Simulation summary

formula & symmetry & case & theory & remark & result \\
\hline
HfTa4C5 (tetratantalum hafnium pentacarbide) & #12 & (100) face, 18.2 Å film & DFT (PBEsol) & - & DOS within ~0.2 eV of E_F 0.330 states/eV per atom \\
YSc2N3(110) surface & #139 & 9.3 Å film & AM05 & - & DOS within ~0.2 eV of E_F 0.017 states/eV per atom \\
K (potassium metal) & - & thin film exposing the (0001) face, about 8 Å thick, with Cs for the outermost K & PBE+SOC & - & DOS within ~0.2 eV of E_F 1.258 states/eV per atom \\
rutile vanadium dioxide(100) surface & #136 & 9.1 Å film & DFT (PBEsol) & - & DOS within ~0.2 eV of E_F 0.415 states/eV per atom; spin polarization around the Fermi energy 87.31 %; largest atomic spin magnetic moment 1.338 Bohr magnetons \\
W2MoSi6 & - & thin film exposing the (100) face, about 12 Å thick ({112} on the underlying tetragonal axes), with Ge for the outermost Si & DFT (PBE) & - & DOS within ~0.2 eV of E_F 0.362 states/eV per atom \\
La3Mg & Pm-3m & - & optB88-vdW & - & DOS within ~0.2 eV of E_F 1.257 states/eV per atom \\
Heusler TiCo2Mn(110) surface & - & 4.1 Å film & DFT (PBE) & doubtful & DOS within ~0.2 eV of E_F 0.944 states/eV per atom; spin polarization around the Fermi energy -16.51 %; largest atomic spin magnetic moment 3.211 Bohr magnetons \\
SnGe4C & P3m1 & (11-20) surface, 5.9 Å film & DFT (PBE) & doubtful & DOS within ~0.2 eV of E_F 0.252 states/eV per atom \\
ThS & Fm-3m & (110) surface, 4.0 Å film & DFT (PBEsol) & doubtful & DOS within ~0.2 eV of E_F 1.222 states/eV per atom \\
rhombohedral bismuth(0001) surface & - & 11.6 Å film & DFT (PBEsol) & - & DOS within ~0.2 eV of E_F 0.164 states/eV per atom \\
TiRhCoAl & P4mm & (110) surface, 4.2 Å film & r2SCAN meta-GGA & - & DOS within ~0.2 eV of E_F 0.738 states/eV per atom \\
Pd2Al(010) surface & #62 & 8.2 Å film & DFT (PBE) & - & DOS within ~0.2 eV of E_F 0.470 states/eV per atom \\
Ni2TlS2 & - & thin film exposing the (101) face, about 7 Å thick & WC & - & DOS within ~0.2 eV of E_F 0.924 states/eV per atom \\
Nb2CN & #44 & - & r2SCAN meta-GGA & - & DOS within ~0.2 eV of E_F 0.501 states/eV per atom; mean carrier speed at the Fermi energy 3.535 10⁵ m/s \\
ordered Ga0.5Al0.5Sb(010) surface & #8 & 11.2 Å film & DFT-LDA & - & DOS within ~0.2 eV of E_F 0.291 states/eV per atom \\
YInN2 & P4/mmm & (110) surface, 7.2 Å film & DFT-LDA & doubtful & DOS within ~0.2 eV of E_F 0.087 states/eV per atom \\